r²SCAN+rVV10 predicts that double perovskite AgBr$_{6}$Cs$_{2}$In has an electron Fröhlich coupling constant α of 1.82, an E$_{b}$ of the large electron polaron of 28.5 meV, a dimensionless Fröhlich parameter α (holes) of 3.76, a large hole polaron binding energy of 60.6 meV, a static relative permittivity ε$_{s}$ entering the polaron model of 9.1 and a mean LO-phonon energy E$_{LO}$ of 15 meV.
r²SCAN+rVV10 predicts that As$_{4}$B$_{5}$O$_{20}$Sb (I$\bar{4}$) has a formation energy per atom of -1.84 eV atom⁻¹.
phonons alone in r²SCAN, at 300 K gives ThNbGe (thorium niobium germanide) (P4/nmm) an electron mean free path λ (300 K) of 7.6 nm.
HSE06 hybrid DFT predicts that HNaO (Pbcm) has a net spin moment of 0.00 Bohr magnetons per atom.
r2SCAN meta-GGA gives NiAs-type ScTe a ρ$_{ph}$(300 K) along the most conductive axis of 28.03 uOhm cm.
derived from perturbation theory for the dielectric response (r²SCAN) gives NaNbBr3Cl5 (P1) a partial birefringence n$_{γ}$ − n$_{β}$ of 0.442.
HSE06 hybrid DFT gives Cl$_{2}$F$_{4}$N$_{2}$O$_{4}$ (P1) a computed minimum direct energy gap of 4.46 eV.
r2SCAN meta-GGA predicts that intermetallic MgPtSn (F$\bar{4}$3m) has a volumetric mass density of 8.99 g/cm³, a signed distance to the hull of all other phases (positive above) of -35 meV per atom, a cohesive energy of the solid of 4.28 eV atom⁻¹ and a DOS at the Fermi level of 0.41 per eV per atom.